Calculated properties

Within r2SCAN, a single NbOF2 sheet adopting the NbOI2 crystal structure (relaxed from a polar initial structure) (remark: the same calculation in r2SCAN+rVV10 missed its lab check; another form is lower than the polar one) is found to have a metal off-centering along the M–O chain direction of 0.096 Å.